Computed values

MACE-MPA-0 (machine-learned potential) run on CeCuOSe (space group P4/nmm) finished: V/N = 17.5 Å³ per atom
PBEsol run on Hf2Rh2AsP (space group P-4m2) finished: computed band gap = 0.69 eV